Formula & Space group & Case & Functional & Remark & Result \\
\hline
Ru & Fm$\bar{3}$m & in tension along [211], other stresses relaxed & RPBE & - & tensile Cauchy stress σ at a strain of 1% 4.43 GPa; tensile Cauchy stress σ at a strain of 2.5% 10.5 GPa; tensile Cauchy stress σ at a strain of 5% 19.5 GPa \\
NTi & Fm$\bar{3}$m & ordered alloy with Nb substituting for 1 of 8 Ti atoms, neutral Ti7NbN8 cell of symmetry Fm-3m, in tension along [100], other stresses relaxed & DFT-PBEsol & - & tensile Cauchy stress σ at a strain of 15% 35.1 GPa; tensile Cauchy stress σ at a strain of 17.5% 34.1 GPa \\
AlSb & F$\bar{4}$3m & in tension along [100], other stresses relaxed & RPBE & - & tensile Cauchy stress σ at a strain of 15% 8.84 GPa; tensile Cauchy stress σ at a strain of 17.5% 10.2 GPa; tensile Cauchy stress σ at a strain of 20% 11.3 GPa; tensile Cauchy stress σ at a strain of 22.5% 12.3 GPa; tensile Cauchy stress σ at a strain of 25% 12.9 GPa; tensile Cauchy stress σ at a strain of 27.5% 13.3 GPa \\
AlCo & Pm$\bar{3}$m & in tension along [221], other stresses relaxed & DFT-PBEsol & past the first instability in r2SCAN & tensile Cauchy stress σ at a strain of 17.5% 29.7 GPa; tensile Cauchy stress σ at a strain of 20% 30.3 GPa; tensile Cauchy stress σ at a strain of 22.5% 30.6 GPa; tensile Cauchy stress σ at a strain of 25% 30.5 GPa; tensile Cauchy stress σ at a strain of 27.5% 30.1 GPa; tensile Cauchy stress σ at a strain of 30% 29.2 GPa \\
CV & Fm$\bar{3}$m & in tension along [111], other stresses relaxed & DFT-r2SCAN & run without spin, though a magnetic state lies lower at the highest stress; past the first instability in r2SCAN & tensile Cauchy stress σ at a strain of 25% 80.3 GPa; tensile Cauchy stress σ at a strain of 27.5% 83.0 GPa; tensile Cauchy stress σ at a strain of 30% 84.9 GPa; tensile Cauchy stress σ at a strain of 32.5% 86.0 GPa; tensile Cauchy stress σ at a strain of 35% 86.0 GPa; tensile Cauchy stress σ at a strain of 37.5% 84.2 GPa \\
Cu & Fm$\bar{3}$m & ordered alloy with S substituting for 1 of 16 Cu atoms, neutral Cu15S cell of symmetry Im-3m, in tension along [110], other stresses relaxed & DFT-r2SCAN & - & tensile Cauchy stress σ at a strain of 10% 4.07 GPa \\
CW & P$\bar{6}$m2 & WC-type structure, in tension along [2-1-13], other stresses relaxed & RPBE & - & tensile Cauchy stress σ at a strain of 1% 6.58 GPa; tensile Cauchy stress σ at a strain of 2.5% 15.7 GPa; tensile Cauchy stress σ at a strain of 5% 28.7 GPa; tensile Cauchy stress σ at a strain of 7.5% 38.9 GPa; tensile Cauchy stress σ at a strain of 10% 46.4 GPa; tensile Cauchy stress σ at a strain of 12.5% 51.6 GPa \\